We ran DFT-r2SCAN on Mo replacing Al (MoAl) in α-Al2O3 (M_tot = 0 μ_B at q = +3, M_tot = 1 μ_B at q = +2) (remark: such barriers missed their lab check, and real ones can be far lower) and found that its hole capture barrier Eb (classical, CCD, initial charge state q = +2) is 0.01 eV and its Eb (Marcus), hole capture, q = +2 is 0.01 eV.
When a pair made of O replacing N and a Ga vacancy defect (ON–VGa) in wurtzite GaN (M_tot = 1 μ_B at q = +1, M_tot = 2 μ_B at q = 0) is calculated with HISS (remark: the spin is unsure; may be a broken-symmetry spin state; such barriers missed their lab check, and real ones can be far lower), the hole capture barrier Eb (classical, CCD, initial charge state q = 0) is 0.14 eV and the Eb (Marcus), hole capture, q = 0 is 0.13 eV.
We ran HISS on P replacing Si (PSi) in zircon-type ZrSiO4 (M_tot = 0 μ_B at q = +1, M_tot = 1 μ_B at q = 0) (remark: one charge is never the lowest (negative U); the carrier changes its orbital on the way; from an extrapolated curve; such barriers missed their lab check, and real ones can be far lower) and found that its classical e⁻ capture barrier (CCD curve crossing, q_initial = +1) is 0.00 eV.
When a pair made of Al replacing Si and Si on the N site (AlSi–SiN) in β-Si3N4 (N sublattice position coordinated by 3 Si atoms, mean separation 1.74 Å, total spin magnetization 1 μB (charge state -1), 0 μB (charge state -2)) is calculated with HISS (remark: one charge is never the lowest (negative U); the pair isn't bound at some charges; such barriers missed their lab check, and real ones can be far lower), the classical e⁻ capture barrier (CCD curve crossing, q_initial = -1) is 0.82 eV, the Marcus barrier height for electron trapping at the defect with charge -1 is 0.49 eV and the Eb (Marcus), hole capture, q = -2 is 2.07 eV.
We ran DFT-HSE06 on a pair made of Si replacing Hf and interstitial H (Si_Hf–H_i) in m-HfO2 (M_tot = 0 μ_B at q = +1, M_tot = 1 μ_B at q = 0) (remark: one charge is never the lowest (negative U); one vibration describes it poorly; from an extrapolated curve; such barriers missed their lab check, and real ones can be far lower) and found that its classical e⁻ capture barrier (CCD curve crossing, q_initial = +1) is 0.27 eV and its Marcus barrier height for electron trapping at the defect with charge +1 is 0.21 eV.
We ran DD-r²SCAN on a pair made of Ga replacing In and an In vacancy defect (GaIn–VIn) in c-In2O3 (6-fold O-coordinated In site (mean distance 2.19 Å) and 6-fold O-coordinated In site (mean distance 2.19 Å), total magnetic moment 1 μB for q = 0 and 0 μB for q = -1) (remark: such barriers missed their lab check, and real ones can be far lower) and found that its classical e⁻ capture barrier (CCD curve crossing, q_initial = 0) is 0.08 eV and its Marcus barrier height for electron trapping at the defect with charge 0 is 0.07 eV.
When Ta on Ti's site in rutile TiO2 (P42/mnm) (net spin 0 μB at charge +1 and 1 μB at charge 0) is calculated with DFT-HSE06 (remark: depends on the cell's size; such barriers missed their lab check, and real ones can be far lower), the classical e⁻ capture barrier (CCD curve crossing, q_initial = +1) is 0.05 eV and the Marcus barrier height for electron trapping at the defect with charge +1 is 0.06 eV.
We ran DD-r²SCAN on Cl on O's site in monoclinic ZrO2 (P21/c) (on the O site with 3 Zr neighbours at a mean 2.09 Å, net spin 0 μB at charge +1 and 1 μB at charge 0) (remark: from an extrapolated curve; such barriers missed their lab check, and real ones can be far lower) and found that its classical e⁻ capture barrier (CCD curve crossing, q_initial = +1) is 0.00 eV and its Marcus barrier height for electron trapping at the defect with charge +1 is 0.00 eV.
We ran DFT-HSE06 on Pt replacing Ge (PtGe) in rutile GeO2 (P4_2/mnm, no. 136) (M_tot = 1 μ_B at q = +1, M_tot = 0 μ_B at q = 0) (remark: such barriers missed their lab check, and real ones can be far lower) and found that its classical e⁻ capture barrier (CCD curve crossing, q_initial = +1) is 2.04 eV, its Marcus barrier height for electron trapping at the defect with charge +1 is 2.38 eV, its hole capture barrier Eb (classical, CCD, initial charge state q = 0) is 0.01 eV and its Eb (Marcus), hole capture, q = 0 is 0.02 eV.
When Mn replacing Mg (MnMg) in magnesium oxide MgO (Fm-3m, no. 225) (M_tot = 4 μ_B at q = +1, M_tot = 5 μ_B at q = 0) is calculated with DD-r²SCAN (remark: such barriers missed their lab check, and real ones can be far lower), the classical e⁻ capture barrier (CCD curve crossing, q_initial = +1) is 1.37 eV, the Marcus barrier height for electron trapping at the defect with charge +1 is 1.60 eV and the Eb (Marcus), hole capture, q = 0 is 0.33 eV.
We ran DFT-HSE06 on an O interstitial (O_i) in ordered Hf0.5Zr0.5O2 (Pc, no. 7) (M_tot = 1 μ_B at q = -1, M_tot = 0 μ_B at q = -2) (remark: one charge is never the lowest (negative U); such barriers missed their lab check, and real ones can be far lower) and found that its classical e⁻ capture barrier (CCD curve crossing, q_initial = -1) is 0.54 eV and its Marcus barrier height for electron trapping at the defect with charge -1 is 0.74 eV.
When a pair made of Al replacing Si and an O vacancy defect (AlSi–VO) in α-quartz SiO2 (total spin moment of 0 μB in the +1 charge state and 1 μB in the 0 charge state, with a metastable structure in the 0 charge state) is calculated with HISS (remark: one charge is never the lowest (negative U); one vibration describes it poorly; from an extrapolated curve; such barriers missed their lab check, and real ones can be far lower), the classical e⁻ capture barrier (CCD curve crossing, q_initial = +1) is 0.01 eV and the Marcus barrier height for electron trapping at the defect with charge +1 is 0.02 eV.
When a pair made of Si replacing Al and a N vacancy defect (SiAl–VN) in wurtzite AlN (P6_3mc, no. 186) (M_tot = 0 μ_B at q = +2, M_tot = 1 μ_B at q = +1) is calculated with DD-r²SCAN (remark: the pair isn't bound at some charges; from an extrapolated curve; such barriers missed their lab check, and real ones can be far lower), the classical e⁻ capture barrier (CCD curve crossing, q_initial = +2) is 1.08 eV.
We ran DFT-HSE06 on Ca on Ga's site next to a vacancy of Ga in β-Ga2O3 (C2/m) (on the Ga site with 4 O neighbours at a mean 1.84 Å and the Ga site with 6 O neighbours at a mean 2.00 Å, net spin 1 μB at charge +1 and 2 μB at charge 0) (remark: the same atoms are lower as another defect; the spin is unsure; may be a broken-symmetry spin state; the host also self-traps holes; such barriers missed their lab check, and real ones can be far lower) and found that its hole capture barrier Eb (classical, CCD, initial charge state q = 0) is 0.00 eV and its Eb (Marcus), hole capture, q = 0 is 0.00 eV.
When a pair made of P replacing Ge and a Ge vacancy defect (PGe–VGe) in zinc blende Si0.5Ge0.5 (ordered alloy, total magnetic moment 0 μB for q = +1 and 1 μB for q = 0, metastable configuration for q = 0) is calculated with HISS (remark: the same atoms are lower as another defect; from an extrapolated curve; such barriers missed their lab check, and real ones can be far lower), the classical e⁻ capture barrier (CCD curve crossing, q_initial = +1) is 1.45 eV.
When Ti replacing In (TiIn) in zinc blende InP (F-43m, no. 216) (M_tot = 0 μ_B at q = +1, M_tot = 1 μ_B at q = 0) is calculated with DFT-r2SCAN (remark: such barriers missed their lab check, and real ones can be far lower), the classical e⁻ capture barrier (CCD curve crossing, q_initial = +1) is 0.10 eV, the Marcus barrier height for electron trapping at the defect with charge +1 is 0.09 eV, the hole capture barrier Eb (classical, CCD, initial charge state q = 0) is 0.47 eV and the Eb (Marcus), hole capture, q = 0 is 0.46 eV.
When Hf on In's site next to a vacancy of Ga in InGaZnO4 (P2/m) (with its cations ordered, on the In site with 6 O neighbours at a mean 2.19 Å, net spin 3 μB at charge +3 and 2 μB at charge +2) is calculated with DFT-HSE06 (remark: the same atoms are lower as another defect; the spin is unsure; the carrier changes its orbital on the way; from an extrapolated curve; such barriers missed their lab check, and real ones can be far lower), the classical e⁻ capture barrier (CCD curve crossing, q_initial = +3) is 0.34 eV.
When Si on the Hf site (SiHf) in hafnon (HfSiO4) (M_tot = 2 μ_B at q = +2, M_tot = 1 μ_B at q = +1) is calculated with HISS (remark: the same atoms are lower as another defect; such barriers missed their lab check, and real ones can be far lower), the hole capture barrier Eb (classical, CCD, initial charge state q = +1) is 0.03 eV and the Eb (Marcus), hole capture, q = +1 is 0.04 eV.
We ran DFT-r2SCAN on interstitial H (H_i) in cuprite Cu2O (total spin moment of 0 μB in the +1 charge state and 1 μB in the 0 charge state, with a metastable structure in the 0 charge state) (remark: one vibration describes it poorly; such barriers missed their lab check, and real ones can be far lower) and found that its hole capture barrier Eb (classical, CCD, initial charge state q = 0) is 0.00 eV.
When interstitial Ru in 4H-SiC (P63mc) (net spin 1 μB at charge +1 and 0 μB at charge 0, in a metastable form at charge +1) is calculated with DFT-r2SCAN (remark: one charge is never the lowest (negative U); from an extrapolated curve; such barriers missed their lab check, and real ones can be far lower), the hole capture barrier Eb (classical, CCD, initial charge state q = 0) is 0.64 eV.
We ran DFT-r2SCAN on N on the B site (NB) in BN (F-43m, no. 216) (M_tot = 0 μ_B at q = +2, M_tot = 1 μ_B at q = +1) (remark: the carrier changes its orbital on the way; such barriers missed their lab check, and real ones can be far lower) and found that its hole capture barrier Eb (classical, CCD, initial charge state q = +1) is 0.06 eV.
When As on the Ga site (AsGa) in CuAu-I ordered In0.5Ga0.5As (P-4m2, no. 115) (M_tot = 1 μ_B at q = +1, M_tot = 0 μ_B at q = 0) is calculated with HISS (remark: such barriers missed their lab check, and real ones can be far lower), the classical e⁻ capture barrier (CCD curve crossing, q_initial = +1) is 0.01 eV, the Marcus barrier height for electron trapping at the defect with charge +1 is 0.01 eV, the hole capture barrier Eb (classical, CCD, initial charge state q = 0) is 0.81 eV and the Eb (Marcus), hole capture, q = 0 is 0.69 eV.
We ran DFT-r2SCAN on Ni on La's site in hexagonal La2O3 (P-3m1) (net spin 3 μB at charge 0 and 2 μB at charge -1) (remark: the carrier changes its orbital on the way; the host also self-traps holes; from an extrapolated curve; such barriers missed their lab check, and real ones can be far lower) and found that its hole capture barrier Eb (classical, CCD, initial charge state q = -1) is 0.03 eV.
We ran DFT-HSE06 on C replacing O (CO) in zincite (ZnO) (M_tot = 0 μ_B at q = +4, M_tot = 1 μ_B at q = +3) (remark: the same atoms are lower as another defect; one charge is never the lowest (negative U); an unsure charge correction; from an extrapolated curve; such barriers missed their lab check, and real ones can be far lower) and found that its classical e⁻ capture barrier (CCD curve crossing, q_initial = +4) is 0.00 eV, its Marcus barrier height for electron trapping at the defect with charge +4 is 0.00 eV and its Eb (Marcus), hole capture, q = +3 is 0.01 eV.
When W on a lattice site (WC) in diamond (C) (total spin moment of 1 μB in the -1 charge state and 0 μB in the -2 charge state, with a metastable structure in the -1 charge state) is calculated with HISS (remark: from an extrapolated curve; such barriers missed their lab check, and real ones can be far lower), the classical e⁻ capture barrier (CCD curve crossing, q_initial = -1) is 1.83 eV.
When Cu replacing Ga (CuGa) in zinc blende GaAs (M_tot = 2 μ_B at q = 0, M_tot = 1 μ_B at q = -1) is calculated with DFT-HSE06 (remark: from an extrapolated curve; such barriers missed their lab check, and real ones can be far lower), the hole capture barrier Eb (classical, CCD, initial charge state q = -1) is 0.08 eV.
When vanadium replacing Sn in cassiterite (SnO2) (M_tot = 1 μ_B at q = 0, M_tot = 2 μ_B at q = -1) is calculated with DFT-HSE06 (remark: such barriers missed their lab check, and real ones can be far lower), the classical e⁻ capture barrier (CCD curve crossing, q_initial = 0) is 0.17 eV, the Marcus barrier height for electron trapping at the defect with charge 0 is 0.17 eV, the hole capture barrier Eb (classical, CCD, initial charge state q = -1) is 1.05 eV and the Eb (Marcus), hole capture, q = -1 is 1.01 eV.
When Pt on Si's site next to Se on Si's site in diamond cubic Si (Fd-3m) (net spin 1 μB at charge +1 and 2 μB at charge 0) is calculated with DFT-r2SCAN (remark: the spin is unsure; from an extrapolated curve; such barriers missed their lab check, and real ones can be far lower), the classical e⁻ capture barrier (CCD curve crossing, q_initial = +1) is 0.12 eV and the hole capture barrier Eb (classical, CCD, initial charge state q = 0) is 1.05 eV.